DFT results

With r²SCAN ΔSCF on r²SCAN+rVV10 geometries, we obtain for a C atom (in a molecule with no bond to the surface; bonded to 2 H, C and P) of intact adsorbed BuPO3H2 on amorphous SiO2 with 4.1 OH groups/nm² (adsorption density 0.69 nm⁻²) (remark: not checked against measurements; one small patch, and a learned potential made the glass; the surface is metastable, as it has a lower form) a core-level C 1s binding-energy shift (relative to C bonded to 2 H, C and P in gaseous BuPO3H2) of -0.41 eV, an initial-state part of the C 1s shift (relative to C bonded to 2 H, C and P in gaseous BuPO3H2) of 0.33 eV and a final-state (screening) part of the C 1s shift (relative to C bonded to 2 H, C and P in gaseous BuPO3H2) of -0.74 eV.